Compound, Symmetry, Case, Theory, Remark, Result, experiment
FrKF2, R-3m, under biaxial strain of -1.2% in the (0001) plane, DFT-r2SCAN, -, volume 23.5 A^3/atom, -
MgCd3O4, P-43m, -, PBEsol+D3, -, volume 15.1 A^3/atom, -
TiSnTaS6, P3m1, -, DFT-HSE06, -, mean density of states in a window of roughly ±0.2 eV centred on E_F 0.243 states/eV per atom, -
Nb6MoRh, Cmmm, -, DFT-PBEsol, -, ρ(300 K) 11.4 μΩ cm, -
LaCuSnS3, P21/m, -2% biaxial strain in the (001) plane, DFT-PBEsol, -, a 3.954 angstrom; b 10.56 angstrom; lattice parameter c 6.710 angstrom; ρ_calc 5.175 g/cm³; mean distance to the closest neighbouring atom 2.467 angstrom; shortest Cu–neighbor distance in the first coordination shell 2.308 angstrom, -
CaMg5As4, P-3m1, -, DFT-PBEsol, doubtful, "orientationally averaged electronic relative permittivity ε_r,∞ 10.03; long-wavelength index of refraction (isotropic average) 3.167", -
MgAg2GeSe4, I-4, -, PET-MAD-S 1.6 (machine-learned potential), -, lowest zone-centre optic mode frequency (negative when imaginary) 22.69 cm^-1, -
IrGaS, Pmn21, -, MACE-MPA-0 (machine-learned potential), -, lowest zone-centre optic mode frequency (negative when imaginary) 77.99 cm^-1, -
Pb2CrSbO6, C2/m, -, DFT-r2SCAN, without LO-TO splitting, highest phonon wavenumber at q = 0 (without LO–TO splitting) 757 cm^-1, -
VCo3Al2, P4/mmm, -, DFT-r2SCAN, -, volume 11.6 A^3/atom, -
FrRb2TaO4, I-42m, under biaxial strain of +2% in the (001) plane, r²SCAN+D3(BJ)-ATM, without LO-TO splitting, highest phonon wavenumber at q = 0 (without LO–TO splitting) 829 cm^-1, -
Li3Tl, Fm-3m, under biaxial strain of -0.5% in the (111) plane, DFT-HSE06, -, mean density of states in a window of roughly ±0.2 eV centred on E_F 0.337 states/eV per atom; ⟨v_F⟩ 9.853 10⁵ m/s; strain-induced change in total energy 0.189 meV atom⁻¹; average in-plane stress (tensile positive) -0.316 GPa, -
AgCu2Sn2, P-6m2, -, HSE12s, -, calculated band gap 0.00 eV, -
CrB4, Immm, +0.8% uniaxial strain along [100], DFT-PBEsol, -, mean density of states in a window of roughly ±0.2 eV centred on E_F 0.110 states/eV per atom; strain-induced change in total energy 0.672 meV atom⁻¹; uniaxial normal stress (compression negative) 3.518 GPa, -
anticotunnite Li2O, -, [010] axis strained uniaxially by +1%, r²SCAN+D4, -, ε(0) 13.1, "unstrained Li2O (Fm-3m): static permittivity 6 (at 7-15 GHz, before irradiation, microwave cavity perturbation)"
rock-salt AgCl, Fm-3m, -0.8% uniaxial strain along [111], DFT-PBEsol, -, ε(0) 12.4, unstrained AgCl (Fm-3m): static permittivity 12.3 (at 2 MHz)
TlInF2, Imma, -, r²SCAN+rVV10, -, electron band mass 0.35 m_e, -
Ti2CdCl4, C2/m, P = 2 GPa, DFT (LDA), -, calculated band gap 0.00 eV, -
ZnSiPSb, Cc, under biaxial strain of +0.75% in the (001) plane, DFT-r2SCAN, -, a 8.157 angstrom; b 8.162 angstrom; lattice parameter c 6.786 angstrom; ρ_calc 4.453 g/cm³; mean distance to the closest neighbouring atom 2.378 angstrom; shortest Si–neighbor distance in the first coordination shell 2.284 angstrom, -
TiNb3, P4/mmm, -, PET-OMAD-S (machine-learned potential), -, VRH shear modulus G 15.93 GPa; polycrystalline Young's modulus (Hill) 45.96 GPa; second-order elastic constant C11 152.3 GPa; second-order elastic constant C12 129.2 GPa; second-order elastic constant C13 115.4 GPa; second-order elastic constant C33 168.4 GPa, "Ti0.25Nb0.75 (alloy, Im-3m): Young's modulus 104 GPa (298 K, dynamic impact)"
ZnAlPTe, R3m, -, DFT (LDA), -, electron band mass 0.34 m_e, -
Au2Cu3In, P-6m2, at the lattice parameters of Au2Ag3In, r²SCAN+SOC, "doubtful: a control may not isolate what it is meant to, or may not be quite as described", mean density of states in a window of roughly ±0.2 eV centred on E_F 0.307 states/eV per atom, -
Ge7Si3, R3m, -, DFT-PBEsol, without LO-TO splitting, highest phonon wavenumber at q = 0 (without LO–TO splitting) 464 cm^-1, -
LaFeGe3, I4mm, under biaxial strain of -1.5% in the (001) plane, DFT-PBEsol, -, mean density of states in a window of roughly ±0.2 eV centred on E_F 0.474 states/eV per atom; strain-induced change in total energy 5.307 meV atom⁻¹; average in-plane stress (tensile positive) -3.220 GPa, -
TaZnBi, I4/mmm, -, optB88-vdW, -, mean density of states in a window of roughly ±0.2 eV centred on E_F 0.343 states/eV per atom, -
YWO4, Cmmm, -3% biaxial (001) strain at constant perpendicular cell length, DFT-r2SCAN, -, mean distance to the closest neighbouring atom 1.969 angstrom; shortest O–neighbor distance in the first coordination shell 1.860 angstrom; maximum first-shell bond length around oxygen 2.340 angstrom, -
wurtzite BeO, P63mc, +1% biaxial strain in the (10-10) plane, DFT (LDA), -, strain-induced change in total energy 2.138 meV atom⁻¹; average in-plane stress (tensile positive) 5.075 GPa, -
CrPb2, P6422, -, DFT-PBEsol, -, ΔE_f 0.59 eV/atom, -
BaCdTe2, I-4m2, -, SCAN+rVV10, -, electron band mass 0.40 m_e, -
Zr3Ir2AgAl3, P-62m, -, DFT-PBEsol, -, mean density of states in a window of roughly ±0.2 eV centred on E_F 0.295 states/eV per atom; VRH shear modulus G 67.74 GPa; polycrystalline Young's modulus (Hill) 177.9 GPa; second-order elastic constant C11 257.1 GPa; second-order elastic constant C12 99.50 GPa; second-order elastic constant C13 136.7 GPa, -
CdHfN2, R-3m, -, DFT (LDA), -, lowest zone-centre optic mode frequency (negative when imaginary) 65.80 cm^-1, -
Co3NiMn4, Im-3m, -, mBEEF, -, mean density of states in a window of roughly ±0.2 eV centred on E_F 0.639 states/eV per atom; spin polarization around the Fermi energy 64.07 %; maximum atom-resolved spin moment 3.350 μB, -